Computed values

tetragonal Al2SiO2N2 (P4122)
functional: DFT (r2SCAN)
magnetization M: 0.00 Bohr magnetons per atom

rhombohedral PbGd12In3O24 (R-3)
functional: DFT (r2SCAN)
remark: the magnetic order is undecided
magnetization M: 0.03 Bohr magnetons per atom

LaPaTiN3 (Imm2)
functional: DFT (r2SCAN)
remark: the magnetic order is undecided
magnetization M: 0.09 Bohr magnetons per atom

triclinic Sr12Ga14O33 (P1)
functional: hybrid DFT (HSE06)
magnetization M: 0.00 Bohr magnetons per atom

rhombohedral Hf3Zn5 (R-3m)
functional: DFT (r2SCAN)
magnetization M: 0.32 Bohr magnetons per atom

orthorhombic LaBiOS2 (Pmn21)
functional: r2SCAN+D4
magnetization M: 0.00 Bohr magnetons per atom

hexagonal Ti2MoTe2S4 (P63/mmc)
functional: r2SCAN+rVV10
magnetization M: 0.00 Bohr magnetons per atom

Li2TaNbO4 (Pm)
functional: r2SCAN+rVV10
magnetization M: 0.00 Bohr magnetons per atom

trigonal Bi7Se11 (P3m1)
functional: r2SCAN+rVV10
magnetization M: 0.00 Bohr magnetons per atom

tetragonal Nb4MoC5 (I4/m)
functional: DFT (r2SCAN)
magnetization M: 0.00 Bohr magnetons per atom

thortveitite-type In2Si2O7
functional: hybrid DFT (HSE06)
magnetization M: 0.00 Bohr magnetons per atom

orthorhombic Al3AsS3 (Pmn21)
functional: r2SCAN+rVV10
magnetization M: 0.00 Bohr magnetons per atom

monoclinic Lu2O2(O2) (C2/m)
functional: DFT (r2SCAN)
magnetization M: 0.00 Bohr magnetons per atom

hexagonal NbMoNi3Si (P63mc)
functional: DFT (r2SCAN)
magnetization M: 0.39 Bohr magnetons per atom

tetragonal KNa2Mg2F7 (I4/mmm)
functional: r2SCAN+rVV10
magnetization M: 0.00 Bohr magnetons per atom

CrVO4-type VPO4 (Cmcm)
functional: DFT (r2SCAN)
magnetization M: 0.00 Bohr magnetons per atom

SrLaIn2As3 (P3m1)
functional: r2SCAN+rVV10
magnetization M: 0.00 Bohr magnetons per atom

ZrVSi (P4/nmm)
functional: DFT-PBEsol
magnetization M: 0.00 Bohr magnetons per atom

tetragonal Pt2NiAl (P4/mmm)
functional: DFT (r2SCAN)
magnetization M: 0.21 Bohr magnetons per atom

orthorhombic Zn4BeO5 (Cmc21)
functional: hybrid DFT (HSE06)
magnetization M: 0.00 Bohr magnetons per atom

monoclinic ZnGa2SnN4 (Pc)
functional: r2SCAN+rVV10
magnetization M: 0.00 Bohr magnetons per atom

triclinic Li4Mo3S5 (P-1)
functional: DFT (r2SCAN)
magnetization M: 0.00 Bohr magnetons per atom

hexagonal Sc2Fe3Al (P63/mmc)
functional: DFT (r2SCAN)
magnetization M: 0.00 Bohr magnetons per atom

KCu2NbS4 (Ama2)
functional: hybrid DFT (HSE06)
magnetization M: 0.00 Bohr magnetons per atom